DFT results

| formula | symmetry | case | theory | electronic DOS in a window of about ±0.4 eV centered on the Fermi energy [states/eV per atom] |
|---|---|---|---|---|
| Nb5Al | C2/m | Sn substituting for Al, 1 in 4 | hybrid DFT (HSE06) | 0.684 |
| orthorhombic ZrPd3Ge2 | Pmc2_1, no. 26 | Bi at the Ge position (next to 8 Pd and 1 Zr), site fraction 1/8 | DFT-PBEsol | 0.567 |